According to HSE06 + SOC, conduction electrons in La3Ge3Cl2 [C2/m] has a thermopower at 300 K for a doping level of 1e+18 cm⁻³ of -7 μV K⁻¹, a thermopower at 300 K for a doping level of 1e+19 cm⁻³ of -7 μV K⁻¹ and a thermopower at 300 K for a doping level of 1e+20 cm⁻³ of -7 μV K⁻¹.
At the r²SCAN level, CrPdPt4 [Pmmm] shows a quadrupole asymmetry parameter for chromium of 0.53.
At the HSE06 level, AgRhAsO6 [P-31c] shows a calculated energy gap of 0.15 eV.
At the HSE06 level, an Ag_i center in a-In2O3 (mean over sites) (remark: this method missed its lab check; a learned potential made the glass; often inside a band) shows a vertical defect level above Ev, charge state +2 to +3 of -0.45 eV, a vertical charge transition level below the CBM, charge +2 to +3 of 2.56 eV, a vertical defect level above Ev, charge state +2 to +1 of 2.18 eV, a vertical charge transition level below the CBM, charge +2 to +1 of -0.06 eV, a vertical defect level above Ev, charge state +1 to +2 of -0.11 eV and a vertical charge transition level below the CBM, charge +1 to +2 of 2.21 eV.
According to r²SCAN, gold-197 Mössbauer spectra of Mg8AuZn2 [Immm] has a quadrupolar splitting for Au of -0.93 mm/s, an EFG Vzz (Au) of -8.63 ×10²¹ V/m² and a quadrupole asymmetry parameter for gold of 0.25.
At the r²SCAN level, Hf2Au6In [C2/m] shows a quadrupole asymmetry parameter for hafnium of 0.65.
According to r2SCAN+rVV10, the 197Au Mössbauer spectrum of CeAuSb2 [P4/nmm] has a quadrupolar splitting for Au of -0.44 mm/s, an EFG Vzz (Au) of -4.17 ×10²¹ V/m² and a quadrupole asymmetry parameter for gold of 0.15.
According to HSE06, a Cu_Cd center in CuCdGaS3 [Cm] has a (0/-) thermodynamic transition level above the valence band edge of 0.20 eV and a (0/-) thermodynamic transition level below the conduction band edge of 1.21 eV.
According to r²SCAN, Ca6PdAg [I4/mmm] has a maximum ρλ over the transport axes of 40.2 ×10⁻¹⁶ Ω m².
At the r²SCAN level, CaPtGeSi2 [I4mm] shows a quadrupole asymmetry parameter for silicon of 0.13.
According to r2SCAN+rVV10 with HSE06 band edges, a Gd_Hg center in CuHg2AlTe4 [Pmn2_1] (in the growth that favours it most) has a defect formation enthalpy with the Fermi energy at midgap of 1.50 eV.
According to HSE06 + SOC, BaAu2SnS4 [C222_1] has an intrinsic thermopower at 600 K with a scattering rate proportional to the density of states of -328 μV K⁻¹.
According to r2SCAN + SOC, Zr3Fe8Ga [P3m1] has a MAE density of 0.16 MJ/m³ and a magnetocrystalline energy of 0.021 meV per magnetic atom.
According to r²SCAN, Ba2Au6GaGe [Immm] has a quadrupole asymmetry parameter for germanium of 0.34.
According to r2SCAN and r2SCAN+rVV10, SiNF [Pmn2_1] (remark: signs depend on the cell's orientation) has an electronic term of the EO tensor element r33 of -0.27 pm/V.
According to r²SCAN, NiPdPt2 [P4/mmm] has an EFG Vzz (Pd) of -0.09 ×10²¹ V/m².